{"formula": "metathesis reaction SnCl₂ + In(CH₃)₃ → Sn(CH₃)Cl + In(CH₃)₂Cl in the gas phase", "xc": "ωB97X-D3(BJ)", "bond length r(Sn–Cl) (reactant 1, reacting bond) [Å]": 2.35, "first-reactant Mayer bond order for the Sn–Cl bond that undergoes reaction": 1.01, "Sn partial charge in the first reactant (Hirshfeld scheme) [e]": 0.49, "In–C bond length (reacting bond, second reactant) [Å]": 2.15, "Mayer bond order of the reacting In-C bond in the second reactant": 1.03, "Hirshfeld atomic charge q(In) in the second reactant [e]": 0.60}
{"formula": "metathesis reaction SnCl₄ + Ga(CH₃)₃ → Sn(CH₃)Cl₃ + Ga(CH₃)₂Cl in the gas phase", "xc": "ωB97X-D3(BJ)", "bond length r(Sn–Cl) (reactant 1, reacting bond) [Å]": 2.28, "first-reactant Mayer bond order for the Sn–Cl bond that undergoes reaction": 1.04, "Sn partial charge in the first reactant (Hirshfeld scheme) [e]": 0.56, "Ga–C bond length (reacting bond, second reactant) [Å]": 1.97, "Mayer bond order of the reacting Ga-C bond in the second reactant": 1.03, "Hirshfeld atomic charge q(Ga) in the second reactant [e]": 0.52}